At the vdW-DF3-opt1 level, a (100)-oriented film of TiIrAu (thickness t ≈ 13 Å (ordered-cell indices), Pt substitution at the outermost Au sites) shows a computed energy gap of 0.00 eV.
At the r2SCAN meta-GGA level, the (11-20) surface of CdZn3Se3Te in P3m1 (4.1 Å film) shows a surface energy of 0.21 J/m².
According to TPSSh, Cs2RbTcO4 in #121 (remark: doubtful: it includes the strain energy of another functional's geometry) has a formation energy referenced to the I-42m phases of Cs3TcO4 and Rb3TcO4 of 11.11 meV per atom.
At the DFT (PBEsol) level, Mg3Y4Sn in #166 shows a mean density of states in a window of roughly ±0.4 eV centred on EF of 0.809 states/eV per atom.
At the r2SCAN meta-GGA level, the point defect Li_{Au} in CrPd2Au in #123 (1 out of 8) shows a mean density of states in a window of roughly ±0.4 eV centred on EF of 0.793 states/eV per atom, an electron spin polarization in an energy window around EF of 59.27 %, a net μ_spin per cell of 29.43 μB and a largest single-site spin moment (m_max) of 3.674 μB.
According to DFT (PBEsol), the EuGa(001) surface in #12 (5.2 Å slab) has a computed energy gap of 0.00 eV.
According to r2SCAN meta-GGA, the point defect Cu_{Pt} in Sr2CaPt6PdB2 in #12 (1 out of 18) has a mean density of states in a window of roughly ±0.4 eV centred on EF of 0.244 states/eV per atom.
According to r2SCAN meta-GGA, Nb4NiPt3 in Fmm2 has a ΔEf of -0.54 eV atom⁻¹.
According to BLYP+U, Ba2UNiO6 in #225 has a largest single-site spin moment (m_max) of 1.725 μB.
At the DFT (PBEsol) level, the Pb3Sn2Se2Te3(11-20) surface in #160 (8.8 Å slab) shows a computed energy gap of 0.60 eV.
At the rVV10 level, ZrSn2Se6 in R-3 (remark: doubtful: it relaxed to a cell whose proportions differ from the given one's by over 8%; without LO-TO splitting) shows a highest optical phonon frequency at Γ of 218 cm^-1.
At the DFT (PBEsol) level, In substituting for Na in LiNa2F4 in Fd-3m (12.5% In) shows a mean density of states in a window of roughly ±0.4 eV centred on EF of 1.246 states/eV per atom.
According to DFT (PBEsol), a neutral Mg vacancy in MgPd5Zn2 in I4/mmm (32-atom cell, from the pure elements) has a ΔEf of 3.60 eV.
At the HSE06 hybrid DFT level, the point defect V_{Si} (q = 0) in Sr3Pd7Si2 in #12 (36-atom host supercell, chemical potentials taken from the elemental phases) (remark: doubtful: it includes the strain energy of another functional's geometry) shows a ΔEf of 1.43 eV.
At the DFT (PBEsol) level, the point defect Pt_{Au} in AuCu4Sn3 in #25 (1 out of 4) shows a substitution energy E_sub of 0.22 eV.
According to DFT (PBEsol), the (11-20) surface of SrNiAl2 in R3m (10.5 Å film) (remark: doubtful) has a mean density of states in a window of roughly ±0.2 eV centred on EF of 0.672 states/eV per atom.